Calculated properties

Q: What does binary-encounter-Bethe (BEB) theory on G0W0 levels//ωB97X-D3(BJ) give for gaseous Ge(NHMe)(NEtMe) (name: (ethylmethylamido)(methylamido)germanium) (remark: not checked against measurements)?
A: The total electron-impact ionization cross section at 70 eV is 21.2 Å², the total electron-impact ionization cross section at 100 eV is 20.4 Å², the total electron-impact ionization cross section at 200 eV is 15.9 Å², the total electron-impact ionization cross section at 500 eV is 9.17 Å² and the total electron-impact ionization cross section at 1000 eV is 5.52 Å².

Q: What does r²SCAN ΔSCF give for Ge on Zr's site next to Ti on Zr's site in monoclinic ZrO2 in P21/c (charge 0, atom: O with 1 Ge at 1.89 Å and 2 Zr at 2.20 to 2.23 Å, 1.9 Å from the defect) (remark: such values missed their lab check)?
A: The core-level O 1s binding-energy shift (relative to the same site in the perfect crystal) is -0.09 eV, the core-level O 1s binding-energy shift (relative to the mean over O's sites in the perfect crystal) is 0.13 eV, the initial-state part of the O 1s shift (relative to the same site in the perfect crystal) is 0.02 eV and the final-state (screening) part of the O 1s shift (relative to the same site in the perfect crystal) is -0.11 eV.